Sr2PdO3 (Immm)
functional: r2SCAN
r2SCAN electronic dielectric constant: 5.07

Ba2SiS4 (barium thiosilicate) (Pnma)
functional: r2SCAN
r2SCAN electronic dielectric constant: 4.56

Ag2TeSe2S (Cc)
functional: r2SCAN
r2SCAN electronic dielectric constant: 9.76

GaAlGe2Te2 (P-3m1)
functional: r2SCAN
r2SCAN electronic dielectric constant: 9.23